First-principles data

crystal	space group	method	remark	result
La2PdGa12	P4/nbm, tetragonal	r²SCAN	-	NN Ga–Ga separation 2.46 Å; first-neighbor distance r(Pd–Ga) 2.56 Å; first-neighbor distance r(La–Ga) 3.23 Å
MgMn3Rh3P4	P-6m2	r²SCAN	-	bulk modulus B 142 GPa
TiVO3	R-3, rhombohedral	r²SCAN+U	-	titanium electric field gradient (Vzz) 1.81 ×10²¹ V/m²; ηQ(Ti) 0.00; magnitude of CQ(Ti) 10.8 MHz; highest nuclear quadrupole resonance frequency of titanium 2.32 MHz; vanadium electric field gradient (Vzz) 0.61 ×10²¹ V/m²; ηQ(V) 0.00
SrYAlS4	P21/m, monoclinic	r²SCAN	-	conduction-band effective mass 0.58 m₀
Ag2Au8Al	C2/m, monoclinic	r²SCAN	metallic, and in good metals electrons carry most of the heat	bulk modulus divided by modulus of rigidity 6.06; longitudinal elastic wave velocity (vl) 3.28 km/s; vt 1.21 km/s; average acoustic velocity 1.37 km/s; TD 158 K; minimum lattice contribution to the thermal conductivity 0.48 W/m-K
Fe3Pt	Immm, orthorhombic	r²SCAN	-	D(EF) with spin-orbit interaction 0.61 per eV per atom; cohesive energy with SOC 4.91 eV/atom
ZnCo2Cl6	C2/c, monoclinic	r²SCAN+U+rVV10	-	splitting between the top valence band and the next same-spin band 0.03 eV
Mg2Rh3In	Cmmm, orthorhombic	r²SCAN	-	absorption cross section per unit volume of a small sphere in water from 400 to 700 nm 22 μm²/μm³; absorption cross section per unit volume of a small sphere in water from 700 to 1350 nm 7.2 μm²/μm³
Ru2AlGe	Fm-3m, cubic	r²SCAN	-	absorption cross section per unit volume of a small sphere in water from 400 to 700 nm 11 μm²/μm³; absorption cross section per unit volume of a small sphere in water from 700 to 1350 nm 15 μm²/μm³
CsNb4Cl11	Pmma, orthorhombic	r²SCAN shifted to the HSE06 gap	-	static refractive index n(0) 2.43; optical dielectric constant 5.89; index of refraction at 589 nm 2.03; Δn (long-wavelength limit) 0.601; refractive-index anisotropy at 589 nm 1.045; energy at which direct absorption first reaches 1 per micrometre 1.47 eV
Ta12Sn3As	Pmmm	r²SCAN	-	Ta 5d PDOS at EF (states/eV/Ta atom) 1.15; Sn 5s PDOS at EF (states/eV/Sn atom) 0.018; Sn 5p PDOS at EF (states/eV/Sn atom) 0.16; As 4s PDOS at EF (states/eV/As atom) 0.016; As 4p PDOS at EF (states/eV/As atom) 0.10
MgZr5Zn6	Immm, orthorhombic	r²SCAN	-	volume 18.1 Å³ per atom
BiI2F	Immm, orthorhombic	r²SCAN+rVV10	-	energy above the hull (EAH) 74 meV/atom; cohesion energy 2.74 eV/atom; density 5.68 g/cm3; formation energy E_f calculated with spin–orbit coupling (SOC) -1.060 eV/atom
Rb2Ag2VTe4	C222, orthorhombic	r²SCAN+rVV10	-	E_f -0.64 eV/atom
HfZnGa2	P4/mmm	r²SCAN	-	volume 16.2 Å³ per atom
NaLi2AsO4	Pmn21, orthorhombic	r²SCAN	-	magnitude of CQ(Li) 0.072 MHz; highest nuclear quadrupole resonance frequency of lithium 0.040 MHz; arsenic electric field gradient (Vzz) 0.78 ×10²¹ V/m²; ηQ(As) 0.21; magnitude of CQ(As) 5.86 MHz; highest nuclear quadrupole resonance frequency of arsenic 2.95 MHz
CuMg3O4	Pm-3m, cubic	r²SCAN	-	G 110 GPa; elastic modulus 274 GPa; negative ratio of transverse to axial strain 0.24; density 4.50 g/cm3; inverse volume compressibility 175 GPa; universal anisotropy index A^U 0.23
Tl2Cu2ZrSe4	C2/m, monoclinic	r²SCAN	-	thallium electric field gradient (Vzz) -4.44 ×10²¹ V/m²; ηQ(Tl) 0.22; copper electric field gradient (Vzz) 1.10 ×10²¹ V/m²; ηQ(Cu) 0.38; magnitude of CQ(Cu) 5.87 MHz; highest nuclear quadrupole resonance frequency of copper 3.01 MHz
Ag4AuZn2	Pbam	r²SCAN	-	reflectance (λ = 450 nm) 71 %; reflectance (λ = 550 nm) 78 %; reflectance (λ = 633 nm) 82 %; reflectance (λ = 650 nm) 82 %
Sr3PdGa2	Pnma, orthorhombic	r²SCAN	-	DOS at EF 0.79 per eV per atom
Ta2FeCo3	R-3m, rhombohedral	r²SCAN	-	Ta 5d PDOS at EF (states/eV/Ta atom) 1.07; Fe 3d PDOS at EF (states/eV/Fe atom) 0.55; Co 3d PDOS at EF (states/eV/Co atom) 0.81
YPdCu4	F-43m, cubic	r²SCAN	-	DOS at EF 0.65 per eV per atom
NaLiGa2Cl8	I-4m2, tetragonal	r²SCAN+rVV10	-	electron mass m* in the basal (ab) plane 0.64 m₀; electron effective mass me* along the c direction 0.39 m₀
ZrVP	Pnma, orthorhombic	r²SCAN	-	Zr 4d PDOS at EF (states/eV/Zr atom) 0.48; V 3d PDOS at EF (states/eV/V atom) 0.70; P 3p PDOS at EF (states/eV/P atom) 0.063